rev-vdW-DF2 predicts that the reaction Al(EtCp)(CH3)2* → Al(CH3)2* + (EtCp)* on Al-terminated NiAl(100) (remark: this method puts whole depositions too far uphill; an adsorbate's ring lies on the surface, and has nearly left its metal) has a ΔE_rxn (species adsorbed separately) of -0.64 eV.

RPBE//rev-vdW-DF2 predicts that the reaction HfCp2Cl2* → HfCp2Cl* + Cl* on Si-terminated HfSi(210) (axes b < c < a) (remark: this method puts whole depositions too far uphill) has a ΔE_rxn (species adsorbed separately) of 0.38 eV.

rev-vdW-DF2//r2SCAN+rVV10 gives the reaction Cl* + H* → HCl(g) (recombinative desorption) at two top atoms that face each other across a trough (Al-Cl and Sb-H) on otherwise bare AlSb(110) (cell cross-section 1.61 nm² parallel to the surface) (remark: not checked against measurements) a reaction energy with products at infinite separation of 1.24 eV.

r2SCAN+rVV10//rev-vdW-DF2 gives the dissociation step *SiH3SiH2SiH2 → *SiH2SiH2 + *SiH3 on the (0001) facet of Ti5Si3 terminated by both Si and Ti (remark: not checked against measurements; run without spin, with rev-vdW-DF2's change with spin added; the program warned about an electronic state; an adsorbate has partly split) a ΔE_rxn (species adsorbed separately) of -1.30 eV.

r2SCAN+rVV10//rev-vdW-DF2 gives Co(tmeda)Cl2* + Al* → Co(tmeda)Cl* + AlCl* over Co(0001) (tmeda: tetramethylethylenediamine) (remark: this method puts whole depositions too far uphill; a bond is so stretched that an adsorbate may be little more than its pieces; a pose with a barely broken bond is lower) a ΔE_rxn (species adsorbed separately) of -0.42 eV.

rev-vdW-DF2//r2SCAN+rVV10 predicts that the ligand transfer F* + SiCl2(CH3)2 → Cl* + SiFCl(CH3)2, which hands Cl to the added Ga atom (originally bonded to 6 F) on GaF3(01-12) with one added GaF3 unit (2.01 nm² cell) (remark: not checked against measurements; the product has a lower form) has a reaction energy from the most strongly bound state found to the separated products of 1.08 eV.

r2SCAN+rVV10 predicts that the ligand transfer O* + NbF5 → O-NbF4* + F*, which hands F to a top In atom (originally bonded to 5 O) on adsorbate-free In2O3(111) (bixbyite) (simulation cell with a 1.78 nm² cross-section parallel to the surface) (remark: not checked against measurements; a halogen has also taken the site of a surface O; includes a rearrangement of the surface) has a product energy with respect to the separated reactants of -2.11 eV.

RPBE//rev-vdW-DF2 gives the MoO(NH3)Cl4(ad) → MoO(HCl)(NH2)Cl3(ad) step on the Mo/N termination of β-Mo2N(001) (remark: this method puts whole depositions too far uphill) a ΔE_rxn (species adsorbed separately) of 2.07 eV.

HSE06-D3(BJ)//r2SCAN+rVV10 gives the etch step (*Ge)(*GeH)2GeBr + Br(g) → (*GeH)2GeBr2 + *Ge• (Br• breaking the Ge-Ge back bond) on Ge(110), with one H on each top Ge atom (1.36 nm² cell) (remark: not checked against measurements; without the halogen atom's spin-orbit coupling) a product energy with respect to the separated reactants of -1.12 eV.

rev-vdW-DF2 predicts that the release of adsorbed cyclopentadienyl and SiI3 from cyclo[CH(SiI3)CHCHCHCH]* on Si-terminated ZrSi2(021) (axis setting c < a < b) (remark: not checked against measurements) has a ΔE_rxn (species adsorbed separately) of -0.66 eV.

optB88-vdW//rev-vdW-DF2 gives the elementary step Ir(CH2CHCH2)(CH2CHCH)* + * → Ir(CH2CHCH2)* + CH2CHCH* on Ir(100) (remark: this method puts whole depositions too far uphill) a ΔE_rxn (species adsorbed separately) of -0.12 eV.

rev-vdW-DF2 on r2SCAN+rVV10 geometries gives the reaction Al-O + HBr → Al-Br + H-O of one molecule with one Al-O bond in amorphous Al2SiO5 network (single typical site: bond length 1.81 Å, Al under attack with 4 O neighbors, departing O with 3 Al neighbors and angles to the bond of 110° and 115°) (remark: the same calculation in r2SCAN+rVV10 missed its lab check on reaction energies; a learned potential made the glass; other bonds change too; the search is unsure in glasses with a metal; the attacked bond doesn't fully break; the search may have missed a lower form) a ΔrE relative to the infinitely separated molecule and glass, negative if exoergic of 1.09 eV.